Calculated properties

ZrSi7C8 (Pm) by r²SCAN => lowest optical phonon at the zone centre (negative if imaginary) 112.0 cm⁻¹, mean electronic relative permittivity 8.128, long-wavelength refractive index (mean over directions) 2.851
ZrNiSi2 (Pmn21) by MACE-MPA-0 (machine-learned potential) => lowest optical phonon at the zone centre (negative if imaginary) 109.2 cm⁻¹